{"formula": "rhombohedral Li2Zn2Se3", "sg": "R-3m", "case": "temperature: 300, bands: hse06, carriers: holes, doping: 19", "xc": "AMSET (r2SCAN's bands fitted to HSE06's, with spin-orbit coupling)", "hole mobility at room temperature (AMSET) [cm² V⁻¹ s⁻¹]": 22, "AMSET-calculated p-type mobility at room temperature along the axis with the second-highest mobility [cm² V⁻¹ s⁻¹]": 10, "Fröhlich scattering fraction for holes in the impurity-free crystal at room temperature [%]": 97, "polar optical phonon scattering rate of holes in the pure crystal at room temperature [per ps]": 122.1, "hole mobility at p = 10¹⁹ cm⁻³ and 300 K (AMSET) [cm² V⁻¹ s⁻¹]": 31, "p-type conductivity at p = 10¹⁹ cm⁻³ and 300 K (AMSET) [S/cm]": 49}
{"formula": "KTaN2", "sg": "I-42d", "case": "temperature: 300, bands: hse06, carriers: holes, doping: 19", "xc": "AMSET (r2SCAN's bands fitted to HSE06's, with spin-orbit coupling)", "hole mobility at room temperature (AMSET) [cm² V⁻¹ s⁻¹]": 17, "AMSET-calculated p-type mobility at room temperature along the axis with the second-highest mobility [cm² V⁻¹ s⁻¹]": 19, "Fröhlich scattering fraction for holes in the impurity-free crystal at room temperature [%]": 93, "polar optical phonon scattering rate of holes in the pure crystal at room temperature [per ps]": 90.1, "hole mobility at p = 10¹⁹ cm⁻³ and 300 K (AMSET) [cm² V⁻¹ s⁻¹]": 19, "p-type conductivity at p = 10¹⁹ cm⁻³ and 300 K (AMSET) [S/cm]": 30}
{"formula": "hexagonal NaNbO2", "sg": "P63/mmc", "case": "temperature: 300, bands: hse06, carriers: holes, doping: 19", "xc": "AMSET (r2SCAN's bands fitted to HSE06's, with spin-orbit coupling)", "hole mobility at room temperature (AMSET) [cm² V⁻¹ s⁻¹]": 155, "AMSET-calculated p-type mobility at room temperature along the axis with the second-highest mobility [cm² V⁻¹ s⁻¹]": 190, "Fröhlich scattering fraction for holes in the impurity-free crystal at room temperature [%]": 96, "polar optical phonon scattering rate of holes in the pure crystal at room temperature [per ps]": 16.1, "hole mobility at p = 10¹⁹ cm⁻³ and 300 K (AMSET) [cm² V⁻¹ s⁻¹]": 64, "p-type conductivity at p = 10¹⁹ cm⁻³ and 300 K (AMSET) [S/cm]": 103}
{"formula": "trigonal CaMgAsI", "sg": "P-3m1", "case": "temperature: 300, carriers: holes, doping: 19", "xc": "AMSET in r2SCAN with spin-orbit coupling", "hole mobility at room temperature (AMSET) [cm² V⁻¹ s⁻¹]": 19, "S (AMSET, p = 10¹⁹ cm⁻³, T = 300 K) [uV/K]": 322}
{"formula": "orthorhombic BeO", "sg": "Pbam", "case": "temperature: 300, bands: hse06, carriers: holes, doping: 19", "xc": "AMSET (r2SCAN's bands fitted to HSE06's, with spin-orbit coupling)", "hole mobility at room temperature (AMSET) [cm² V⁻¹ s⁻¹]": 164, "AMSET-calculated p-type mobility at room temperature along the axis with the second-highest mobility [cm² V⁻¹ s⁻¹]": 68, "Fröhlich scattering fraction for holes in the impurity-free crystal at room temperature [%]": 77, "hole mobility at p = 10¹⁹ cm⁻³ and 300 K (AMSET) [cm² V⁻¹ s⁻¹]": 26, "p-type conductivity at p = 10¹⁹ cm⁻³ and 300 K (AMSET) [S/cm]": 42, "S (AMSET, p = 10¹⁹ cm⁻³, T = 300 K) [uV/K]": 373}
{"formula": "SrH2", "sg": "Fm-3m", "case": "temperature: 300, carriers: holes, doping: 19", "xc": "AMSET in r2SCAN", "hole mobility at room temperature (AMSET) [cm² V⁻¹ s⁻¹]": 1257, "S (AMSET, p = 10¹⁹ cm⁻³, T = 300 K) [uV/K]": 181, "maximum p-type power factor at room temperature from AMSET [μW/(cm K²)]": 9.9}
{"formula": "monoclinic InTaO4", "case": "temperature: 300, bands: hse06, carriers: holes, doping: 19", "xc": "AMSET (r2SCAN's bands fitted to HSE06's, with spin-orbit coupling)", "hole mobility at room temperature (AMSET) [cm² V⁻¹ s⁻¹]": 7, "AMSET-calculated p-type mobility at room temperature along the axis with the second-highest mobility [cm² V⁻¹ s⁻¹]": 7, "Fröhlich scattering fraction for holes in the impurity-free crystal at room temperature [%]": 97, "polar optical phonon scattering rate of holes in the pure crystal at room temperature [per ps]": 89.1, "hole mobility at p = 10¹⁹ cm⁻³ and 300 K (AMSET) [cm² V⁻¹ s⁻¹]": 7, "p-type conductivity at p = 10¹⁹ cm⁻³ and 300 K (AMSET) [S/cm]": 12}
{"formula": "CsCu3O2", "sg": "P-3m1", "case": "temperature: 300, bands: hse06, carriers: holes, doping: 19", "xc": "AMSET (r2SCAN's bands fitted to HSE06's, with spin-orbit coupling)", "hole mobility at room temperature (AMSET) [cm² V⁻¹ s⁻¹]": 4, "AMSET-calculated p-type mobility at room temperature along the axis with the second-highest mobility [cm² V⁻¹ s⁻¹]": 6, "Fröhlich scattering fraction for holes in the impurity-free crystal at room temperature [%]": 98, "polar optical phonon scattering rate of holes in the pure crystal at room temperature [per ps]": 364.2, "hole mobility at p = 10¹⁹ cm⁻³ and 300 K (AMSET) [cm² V⁻¹ s⁻¹]": 10, "p-type conductivity at p = 10¹⁹ cm⁻³ and 300 K (AMSET) [S/cm]": 15}
{"formula": "trigonal SrMg2N2", "sg": "P-3m1", "xc": "AMSET in r2SCAN with spin-orbit coupling", "hole mobility at room temperature (AMSET) [cm² V⁻¹ s⁻¹]": 14, "S (AMSET, p = 10¹⁹ cm⁻³, T = 300 K) [uV/K]": 429}